Within PW6B95-D3(BJ)//ωB97X-D3(BJ), the gas-phase formation of TiH₄ and HF from TiH₃F and H₂ by protonolysis (remark: the same calculation in ωB97M-V missed its lab check on transition metals' reaction enthalpies) is found to have a ΔH_rxn at 298 K of 235.6 kJ mol⁻¹. Within r²SCAN+rVV10, antipolar o-ZrO₂ (Pbca) with 6.25% Ga cation substitution compensated by 1.56% vacancies on the O sublattice (clamped to the polar phase's (111) plane at +1% biaxial strain, in its own lowest orientation, one quasi-random Zr30Ga2O63 cell) is found to have a unit-cell volume per cation site of 33.84 Å3 and a mean in-plane stress (tensile positive) of 3.6 GPa. Within r²SCAN, aluminum and phosphorus co-doped HfO₂, monoclinic P21/c polymorph, 9.38% and 9.38% of cation sites respectively (stress-free, one quasi-random Hf26Al3P3O64 cell) (remark: not checked against measurements) is found to have a shortest pseudocubic lattice parameter of 5.056 angstrom, a median of the three pseudocubic lattice parameters of 5.174 angstrom and a longest pseudocubic lattice parameter of 5.345 angstrom. Within LAK on r²SCAN geometries, an O atom (bonded to 2 In and 1 Ga; 2.84 Å from the defect) at an O vacancy holding one H (charge -1; as H on metal; the missing O was bonded to 2 In and 2 Ga; nearest metals Ga at 1.6 Å, Ga at 1.7 Å, In at 2.5 Å, In at 2.9 Å and In at 3.5 Å) in amorphous In-Ga-Zn oxide (In:Ga:Zn = 3:2:1) (remark: such values missed their lab check; a learned potential made the glass; metals trap two of the electrons, and in HSE06 such forms are almost never as stable as charge +1; includes a lasting rearrangement of the glass) is found to have a C_Q(¹⁷O) of 3.40 MHz. N₂H₄* + Cl* → NH₂NH* + HCl* on Ir(111) predosed to 7.8 Cl per nm² (1.03 nm² cell) was studied in r²SCAN+rVV10//rev-vdW-DF2 (remark: the same calculation in rev-vdW-DF2 missed its lab check on clean surfaces' barriers; the layer rearranges into a higher form than its reference, and a lower one may exist; the barrier may be too high, as the path starts above the reactants' lowest state; the search may have missed a lower arrangement of the layer), where its ΔE‡ from the separately adsorbed reactants equals 1.29 eV. Within ωB97X-D3(BJ), the reactant complex of the gas-phase abstraction Rh(EtCp)(chd) + OH → Rh(cyclo[C(CHCH3)CHCHCHCH])(chd) + H2O (doublet; chd: 1,3-cyclohexadiene) is found to have a S − ΣS(free reactants) at 298 K, 1 bar of -139.8 J/(mol K), a length of the additional Rh-O bond between the two reactants of 1.95 angstrom, a Mayer bond order for the additional inter-reactant Rh-O bond of 0.84, a net charge of the first reactant fragment from Hirshfeld population analysis of 0.30 e and a net unpaired spin population on the atoms from the first reactant of 0.86. An N atom (bonded to 2 H and C, and to Hf of the surface; donating an H bond to O) of intact adsorbed aniline on hydroxylated m-HfO₂(1̄11) with 2.3 terminal OH, 2.3 bridging OH and 2.3 H₂O per nm² (coverage 0.76 per nm²) was studied in PBEsol ΔSCF on r²SCAN+rVV10 geometries (remark: its lab check passed, but had no case like this), where its N 1s core-level binding energy (CLBE, from the surface's pre-adsorption vacuum level, aligned to one measured peak) equals 404.97 eV. A Ga atom (bonded to 5 O; 3.82 Å from the defect) at an O vacancy (charge +2; the missing O was bonded to 1 Ga and 2 Zn; nearest metals Ga at 2.2 Å, Zn at 2.4 Å, Zn at 2.6 Å, Ga at 3.2 Å and Ga at 3.5 Å) in amorphous In-Ga-Zn oxide (In:Ga:Zn = 1:4:1) was studied in r²SCAN (remark: not checked against measurements; a learned potential made the glass; includes a lasting rearrangement of the glass; without the cell's charged background, about 0.2 eV higher per unit of positive charge; with the core hole its sign may differ), where its Ga 1s binding energy shift in the initial-state approximation, relative to the Ga mean in the pristine film equals 0.24 eV and its initial-state Ga 1s core-level binding energy shift relative to the same atom in the defect-free structure equals 0.22 eV. nickel at the coincidence-lattice interface of iridium (111) with the aluminum-terminated (0001) face of α-phase Al₂O₃ (one solute atom per 0.77 nm², matched at 3:1 surface cells, rotated by 30°, Al2O3 strained by -1.1% and -1.1%) was studied in r²SCAN (remark: not checked against measurements; an idealized interface, with no sites tried inside the Al2O3; the cell's two interfaces act on each other across the thin layer), where its solute free-surface segregation energy, Ir fracture surface vs bulk Ir substitutional site (negative if favourable) equals -0.26 eV. Pd_Si in 4H-silicon carbide (4H polytype, hexagonal (h) Si site, charge +2, no free-carrier scattering, averaged over directions) was studied in HSE06 (partly with r²SCAN force constants) + T-matrix and Boltzmann transport (remark: the same calculation in r2SCAN missed its lab check on dopants that give free carriers; the defect's scattering is probably a little low; from a small supercell, whose images affect the defect strongly), where its critical defect concentration for a 10% drop in κL at 300 K equals 1.1e+18 cm⁻³ and its critical defect concentration for a 50% drop in κL at 300 K equals 4.1e+19 cm⁻³. Within r²SCAN+rVV10, La₂O₃(0001) (hexagonal), starting from the bare surface, with 5.8 O per square nanometre exchanged for 2 F apiece (1.20 nm² cell) (remark: a rebuilt layer, which a real surface needn't reach; the slab may be too thin) is found to have a VBM of the upper half of the slab vs. vacuum of -5.92 eV and a LUMO energy of the top half of the slab with respect to the vacuum level of -1.65 eV. The Al_Ga-Li_Ga associate in gallium nitride (net spin 3 μB at charge +1 and 2 μB at charge 0) was studied in r²SCAN (remark: the same atoms are lower as another defect; the spin is unsure; one charge would lose its carrier to a band), where its mass-weighted atomic displacement between the relaxed +1 and 0 charge states equals 1.37 amu^½ Å and its maximum atomic displacement between charge states +1 and 0 equals 0.15 angstrom.